First-principles data

Calculations on the potassium praseodymium erbium sulfide K2PrErS4 (P2/m) with r²SCAN+rVV10 shifted to the HSE06 gap yield a long-wavelength refractive index of 2.17, an optical permittivity ε_opt of 4.70, a refractive index at a wavelength of 589 nm of 2.27, an optical anisotropy Δn in the long-wavelength limit of 0.117, a 589 nm birefringence of 0.149 and an Abbe number V_d of 14. Calculations on zinc(II) bromide (I4_1/acd) with r²SCAN+rVV10 shifted to the HSE06 gap yield a long-wavelength refractive index of 1.88, an optical permittivity ε_opt of 3.55, a refractive index at a wavelength of 589 nm of 1.93, an optical anisotropy Δn in the long-wavelength limit of 0.002, a 589 nm birefringence of 0.002 and an Abbe number V_d of 30. When ZnBr2 (I41/acd) is measured, the refractive index is 1.818 (at 589 nm). Calculations on the thallium yttrium bismuth sulfide Tl4Y3BiS8 (R-3m) with r²SCAN shifted to the HSE06 gap with spin–orbit coupling yield a long-wavelength refractive index of 2.89, an optical permittivity ε_opt of 8.36, a refractive index at a wavelength of 589 nm of 3.36, an optical anisotropy Δn in the long-wavelength limit of 0.088, a 589 nm birefringence of 0.152 and a direct-transition absorption onset at α = 1 × 10⁴ cm⁻¹ of 1.65 eV. Calculations on the sodium neodymium erbium telluride Na3NdEr2Te6 (C2/m) with r²SCAN+rVV10 shifted to the HSE06 gap yield a long-wavelength refractive index of 2.62, an optical permittivity ε_opt of 6.88, a refractive index at a wavelength of 589 nm of 2.96, an optical anisotropy Δn in the long-wavelength limit of 0.177, a 589 nm birefringence of 0.324 and a direct-transition absorption onset at α = 1 × 10⁴ cm⁻¹ of 2.82 eV. With r²SCAN shifted to the HSE06 gap, we obtain for lithium metatantalate (P4mm) a long-wavelength refractive index of 1.95, an optical permittivity ε_opt of 3.82, a refractive index at a wavelength of 589 nm of 2.00, an optical anisotropy Δn in the long-wavelength limit of 0.030, a 589 nm birefringence of 0.029 and an Abbe number V_d of 32. In experiments on LiTaO3 (R3c), the refractive index is 2.14 (single crystal), the electronic permittivity is 4.53 (single crystal, along c, 300 K, infrared reflectivity fit) and the size of the birefringence is 0.002 (stoichiometric, negative sign). Calculations on delta-YPS (Pnma) with r²SCAN shifted to the HSE06 gap yield a long-wavelength refractive index of 1.72, an optical permittivity ε_opt of 2.97, a refractive index at a wavelength of 589 nm of 1.74, an optical anisotropy Δn in the long-wavelength limit of 0.010, a 589 nm birefringence of 0.011 and an Abbe number V_d of 64. Experiment gives Y2Si2O7 (phase not stated) a refractive index of 1.738 (at 589 nm, middle principal value). With r²SCAN shifted to the HSE06 gap, we obtain for the sodium cerium silver sulfide Na2CeAg2S4 (C2/m) a long-wavelength refractive index of 2.46, an optical permittivity ε_opt of 6.05, a refractive index at a wavelength of 589 nm of 2.87, an optical anisotropy Δn in the long-wavelength limit of 0.320, a 589 nm birefringence of 0.720 and a direct-transition absorption onset at α = 1 × 10⁴ cm⁻¹ of 1.91 eV. With r²SCAN shifted to the HSE06 gap, we obtain for the potassium lithium gallium oxide K2Li3GaO4 (P2_1/c) a long-wavelength refractive index of 1.67, an optical permittivity ε_opt of 2.79, a refractive index at a wavelength of 589 nm of 1.69, an optical anisotropy Δn in the long-wavelength limit of 0.011, a 589 nm birefringence of 0.012 and an Abbe number V_d of 46. With r²SCAN+rVV10 shifted to the HSE06 gap, we obtain for Tl2IF5 (P-1) a long-wavelength refractive index of 1.95, an optical permittivity ε_opt of 3.79, a refractive index at a wavelength of 589 nm of 2.02, an optical anisotropy Δn in the long-wavelength limit of 0.208, a 589 nm birefringence of 0.240 and an Abbe number V_d of 17. With r²SCAN shifted to the HSE06 gap, we obtain for Rb2W3O12Te (P31c) a long-wavelength refractive index of 2.03, an optical permittivity ε_opt of 4.14, a refractive index at a wavelength of 589 nm of 2.10, an optical anisotropy Δn in the long-wavelength limit of 0.015, a 589 nm birefringence of 0.024 and an Abbe number V_d of 23. Calculations on the magnesium selenide MgSe2 (P6_3/mmc) with r²SCAN+rVV10 shifted to the HSE06 gap yield a long-wavelength refractive index of 2.75, an optical permittivity ε_opt of 7.55, a refractive index at a wavelength of 589 nm of 2.81, an optical anisotropy Δn in the long-wavelength limit of 0.730, a 589 nm birefringence of 1.486 and a direct-transition absorption onset at α = 1 × 10⁴ cm⁻¹ of 0.86 eV. With r²SCAN shifted to the HSE06 gap, we obtain for NaSb3F10 (P6_3) a long-wavelength refractive index of 1.62, an optical permittivity ε_opt of 2.61, a refractive index at a wavelength of 589 nm of 1.64, an optical anisotropy Δn in the long-wavelength limit of 0.066, a 589 nm birefringence of 0.073 and an Abbe number V_d of 38. Calculations on Sb3O7F (Cmmm) with r²SCAN shifted to the HSE06 gap yield a long-wavelength refractive index of 1.97, an optical permittivity ε_opt of 3.90, a refractive index at a wavelength of 589 nm of 2.08, an optical anisotropy Δn in the long-wavelength limit of 0.044, a 589 nm birefringence of 0.093 and a direct-transition absorption onset at α = 1 × 10⁴ cm⁻¹ of 1.85 eV. Calculations on scandium orthoaluminate (P2_1/m) with r²SCAN shifted to the HSE06 gap yield a long-wavelength refractive index of 1.77, an optical permittivity ε_opt of 3.13, a refractive index at a wavelength of 589 nm of 1.79, an optical anisotropy Δn in the long-wavelength limit of 0.069, a 589 nm birefringence of 0.073 and an Abbe number V_d of 51. With r²SCAN+rVV10 shifted to the HSE06 gap, we obtain for the cesium yttrium plutonium bromide CsYPuBr6 (P-31c) a long-wavelength refractive index of 1.87, an optical permittivity ε_opt of 3.50, a refractive index at a wavelength of 589 nm of 1.43, an optical anisotropy Δn in the long-wavelength limit of 0.182, a 589 nm birefringence of 0.530 and a direct-transition absorption onset at α = 1 × 10⁴ cm⁻¹ of 1.70 eV. With r²SCAN+rVV10 shifted to the HSE06 gap, we obtain for the potassium praseodymium sulfide KPrS2 (R-3m) a long-wavelength refractive index of 2.17, an optical permittivity ε_opt of 4.70, a refractive index at a wavelength of 589 nm of 2.28, an optical anisotropy Δn in the long-wavelength limit of 0.118, a 589 nm birefringence of 0.148 and an Abbe number V_d of 14. With r²SCAN+rVV10 shifted to the HSE06 gap, we obtain for Se2O2F2 (C2) a long-wavelength refractive index of 2.17, an optical permittivity ε_opt of 4.71, a refractive index at a wavelength of 589 nm of 2.45, an optical anisotropy Δn in the long-wavelength limit of 0.486, a 589 nm birefringence of 1.005 and a direct-transition absorption onset at α = 1 × 10⁴ cm⁻¹ of 2.30 eV. Calculations on the thallium cobalt chromium chloride TlCoCrCl6 (C2) with r²SCAN+U+rVV10 shifted to the HSE06 gap yield a long-wavelength refractive index of 1.92, an optical permittivity ε_opt of 3.68, a refractive index at a wavelength of 589 nm of 1.98, an optical anisotropy Δn in the long-wavelength limit of 0.016, a 589 nm birefringence of 0.019 and an Abbe number V_d of 18. Calculations on Na5H29I2O24 (P-1) with r²SCAN+rVV10 shifted to the HSE06 gap yield a long-wavelength refractive index of 1.54, an optical permittivity ε_opt of 2.37, a refractive index at a wavelength of 589 nm of 1.56, an optical anisotropy Δn in the long-wavelength limit of 0.042, a 589 nm birefringence of 0.046 and an Abbe number V_d of 43. Calculations on the mercury rhenium oxide HgRe2O8 (P-3) with r²SCAN+rVV10 shifted to the HSE06 gap yield a long-wavelength refractive index of 1.95, an optical permittivity ε_opt of 3.79, a refractive index at a wavelength of 589 nm of 2.00, an optical anisotropy Δn in the long-wavelength limit of 0.034, a 589 nm birefringence of 0.035 and an Abbe number V_d of 26. With r²SCAN shifted to the HSE06 gap with spin–orbit coupling, we obtain for the potassium thallium chloride K4TlCl5 (Immm) a long-wavelength refractive index of 1.67, an optical permittivity ε_opt of 2.80, a refractive index at a wavelength of 589 nm of 1.71, an optical anisotropy Δn in the long-wavelength limit of 0.029, a 589 nm birefringence of 0.039 and an Abbe number V_d of 27. With r²SCAN shifted to the HSE06 gap, we obtain for the chromium nickel boride Cr2NiB2 (Immm) a long-wavelength refractive index of 5.62, an optical permittivity ε_opt of 31.5, a refractive index at a wavelength of 589 nm of 6.50, an optical anisotropy Δn in the long-wavelength limit of 0.958, a 589 nm birefringence of 2.201 and a direct-transition absorption onset at α = 1 × 10⁴ cm⁻¹ of 1.16 eV. Calculations on PdLiGeO4 (Imma) with r²SCAN shifted to the HSE06 gap yield a long-wavelength refractive index of 2.30, an optical permittivity ε_opt of 5.31, a refractive index at a wavelength of 589 nm of 2.62, an optical anisotropy Δn in the long-wavelength limit of 0.135, a 589 nm birefringence of 0.324 and a direct-transition absorption onset at α = 1 × 10⁴ cm⁻¹ of 2.31 eV. Calculations on the cesium sodium plutonium chloride CsNa2PuCl6 (R3) with r²SCAN+rVV10 shifted to the HSE06 gap yield a long-wavelength refractive index of 1.61, an optical permittivity ε_opt of 2.59, a refractive index at a wavelength of 589 nm of 1.63, an optical anisotropy Δn in the long-wavelength limit of 0.007, a 589 nm birefringence of 0.008 and an Abbe number V_d of 55. Calculations on bismuth disulfide (C2/m) with r²SCAN shifted to the HSE06 gap with spin–orbit coupling yield a long-wavelength refractive index of 3.63, an optical permittivity ε_opt of 13.2, a refractive index at a wavelength of 589 nm of 4.53, an optical anisotropy Δn in the long-wavelength limit of 0.579, a 589 nm birefringence of 1.216 and a direct-transition absorption onset at α = 1 × 10⁴ cm⁻¹ of 1.40 eV. Calculations on the rubidium gadolinium fluoride Rb3GdF6 (C2) with r²SCAN shifted to the HSE06 gap yield a long-wavelength refractive index of 1.42, an optical permittivity ε_opt of 2.01, a refractive index at a wavelength of 589 nm of 1.42, an optical anisotropy Δn in the long-wavelength limit of 0.003, a 589 nm birefringence of 0.003 and an Abbe number V_d of 98. Calculations on BaTlPS4 (P2_1/m) with r²SCAN+rVV10 shifted to the HSE06 gap yield a long-wavelength refractive index of 2.28, an optical permittivity ε_opt of 5.21, a refractive index at a wavelength of 589 nm of 2.39, an optical anisotropy Δn in the long-wavelength limit of 0.052, a 589 nm birefringence of 0.065 and an Abbe number V_d of 17. With r²SCAN shifted to the HSE06 gap, we obtain for SmDyCF2 (P3m1) a long-wavelength refractive index of 2.54, an optical permittivity ε_opt of 6.45, a refractive index at a wavelength of 589 nm of 3.16, an optical anisotropy Δn in the long-wavelength limit of 0.265, a 589 nm birefringence of 0.666 and a direct-transition absorption onset at α = 1 × 10⁴ cm⁻¹ of 1.92 eV. Calculations on anatase-type tantalum oxide nitride with r²SCAN shifted to the HSE06 gap yield a long-wavelength refractive index of 2.49, an optical permittivity ε_opt of 6.19, a refractive index at a wavelength of 589 nm of 2.62, an optical anisotropy Δn in the long-wavelength limit of 0.012, a 589 nm birefringence of 0.027 and an Abbe number V_d of 14. Calculations on the rubidium thallium chloride RbTlCl2 (P4/mmm) with r²SCAN+rVV10 shifted to the HSE06 gap yield a long-wavelength refractive index of 1.98, an optical permittivity ε_opt of 3.91, a refractive index at a wavelength of 589 nm of 2.05, an optical anisotropy Δn in the long-wavelength limit of 0.004, a 589 nm birefringence of 0.005 and an Abbe number V_d of 19. With r²SCAN shifted to the HSE06 gap, we obtain for the palladium gold fluoride PdAuF5 (C2/c) a long-wavelength refractive index of 2.62, an optical permittivity ε_opt of 6.86, a refractive index at a wavelength of 589 nm of 4.38, an optical anisotropy Δn in the long-wavelength limit of 0.733, a 589 nm birefringence of 3.673 and a direct-transition absorption onset at α = 1 × 10⁴ cm⁻¹ of 1.72 eV. With r²SCAN+rVV10 shifted to the HSE06 gap, we obtain for the silver copper thorium chloride AgCu2ThCl8 (P-1) a long-wavelength refractive index of 2.16, an optical permittivity ε_opt of 4.69, a refractive index at a wavelength of 589 nm of 1.83, an optical anisotropy Δn in the long-wavelength limit of 0.421, a 589 nm birefringence of 0.170 and a direct-transition absorption onset at α = 1 × 10⁴ cm⁻¹ of 0.98 eV.